DFT results

## Hf3Ti2SiO12 (space group I41/a), element: Ti
r2SCAN, with a core hole results
mean Ti 2p3/2 BE (with core hole): 455.08 eV
ΔEB of Ti 2p3/2 (max − min over sites): 0.00 eV